With rev-vdW-DF2, we obtain for the band of the antisymmetric deformation of CH3 bonded to Si (6 modes per cell) at the reacting site after the step Si-H* + SiMe3(NMe2) → Si-SiMe3* + HNMe2 on Si(111), with one H on each top Si atom (1.2 nm² cell) (remark: the product may have lower forms) an ω_harm (intensity-weighted mean) of 1399 cm-1.